When the nitrogen–lutetium neutral-atom pair in isolation (lowest-energy electronic state found) is calculated with scalar-relativistic r2SCAN, the energy of the next electron configuration found above the lowest (0.5 Å apart) is 0.07 eV, the energy of the next electron configuration found above the lowest (0.7 Å apart) is 0.41 eV, the energy of the next electron configuration found above the lowest (0.8 Å apart) is 0.16 eV, the energy of the next electron configuration found above the lowest (0.9 Å apart) is 0.56 eV, the energy of the next electron configuration found above the lowest (1 Å apart) is 0.16 eV and the energy of the next electron configuration found above the lowest (1.1 Å apart) is 0.04 eV.
When gaseous LaCp (name: (cyclopentadienyl)lanthanum) is calculated with binary-encounter-Bethe (BEB) theory on Hartree-Fock orbitals with an ωB97M-V threshold (remark: not checked against measurements; its ionization threshold is unsure; Hartree-Fock's electronic state may differ from DFT's; a ground state's spin is unsure; spin-contaminated), the total electron-impact ionization cross section at 8 eV is 4.11 Å², the total electron-impact ionization cross section at 10 eV is 6.24 Å², the total electron-impact ionization cross section at 12 eV is 8.14 Å², the total electron-impact ionization cross section at 15 eV is 10.3 Å², the total electron-impact ionization cross section at 20 eV is 13.4 Å² and the total electron-impact ionization cross section at 30 eV is 17.1 Å².
When a single magnesium adatom at a close-packed step of Mo(110) is calculated with r2SCAN+rVV10 (remark: the slab's magnetism may be an artefact), the energy at the step's foot relative to the terrace is -0.647 eV.
We ran r2SCAN (VASP) on Sb_Al at the (111) intrinsic stacking fault in AlP (F-43m, no. 216) (charge state 0) and found that its Bader charge of Sb (on the site nearest the fault plane) is 0.8 e, its shortest Sb-P distance (on the site nearest the fault plane) is 2.647 Å, its displacement of Sb off its site (on the site nearest the fault plane) is 0.06 Å, its Bader charge of Sb (far from the fault) is 0.7 e, its shortest Sb-P distance (far from the fault) is 2.651 Å and its displacement of Sb off its site (far from the fault) is 0.03 Å.